DFT results

Formula, Space group, System, Functional, Result
trigonal Mo₂SSeTe₂, P3m1, -, rev-vdW-DF2, calculated lowest direct band-gap energy E_dir 0.317 eV
orthorhombic Ta₂Mo₂Co₁₁Ni, Amm2, (001)-plane biaxial strain: -1.5%, EAM (force field), V/N 12.1 Å³/atom